- SrIn2O4 (Pnma), (101) surface: r²SCAN surface energy σ 1.37 J/m^2
- Zr<sub>4</sub>Co<sub>2</sub>In<sub>5</sub> (1 0 -1) (#10): r²SCAN surface energy σ 1.16 J/m^2
- Y<sub>4</sub>AuAl<sub>12</sub> (1 1 1) (#229): r²SCAN surface energy σ 1.24 J/m^2
- chromium dinitride (CrN<sub>2</sub>) (#194), (10-10) facet, treated as non-magnetic: r²SCAN surface energy σ 3.10 J/m^2
- CaAgBi (10-11) (#186): r²SCAN surface energy σ 0.70 J/m^2
- CaW<sub>3</sub>O<sub>9</sub> (0 1 0) (#11): r²SCAN surface energy σ 1.19 J/m^2
- La<sub>3</sub>Pd<sub>4</sub>Zn<sub>4</sub> (1 1 4) (#71): r²SCAN surface energy σ 1.02 J/m^2
- Al4C2SeS (I-4), (101) surface: r²SCAN surface energy σ 1.52 J/m^2
- YPt<sub>2</sub>B (11-20) (#180): r²SCAN surface energy σ 1.71 J/m^2
- BiScTe3 (R3m), (11-20) surface: r2SCAN+rVV10 surface energy σ 0.67 J/m^2
- LaAsTe (Pnma), (210) surface: r²SCAN surface energy σ 0.68 J/m^2
- Ta<sub>6</sub>AlSb (1 1 0) (#200): GGA-PBEsol surface energy σ 2.31 J/m^2